We ran RPBE on Rh_2 on clean ZrN(100) (unreacted adsorbed state) (remark: the same calculation in r2SCAN+rVV10 missed its lab check; the program warned about an electronic state) and found that its energy of the heaped or upright form less the flat-lying form is 1.75 eV.
When 6-atom Ag nucleus on a Cu(100) substrate (unreacted adsorbed state) is calculated with r2SCAN+rVV10 (remark: this method missed its lab check; a larger cell may hold a lower, longer shape), the energy of the heaped or upright form less the flat-lying form is 0.74 eV.
We ran PBEsol on 4-atom In nucleus on a Ru(0001) substrate (unreacted adsorbed state) (remark: the same calculation in r2SCAN+rVV10 missed its lab check; a larger cell may hold a lower, longer shape) and found that its energy of the heaped or upright form less the flat-lying form is 1.15 eV.
When Zn6 cluster adsorbed on monolayer WSe₂ (unreacted adsorbed state) is calculated with r2SCAN+rVV10 (remark: this method missed its lab check; a larger cell may hold a lower, longer shape), the energy of the heaped or upright form less the flat-lying form is 0.26 eV.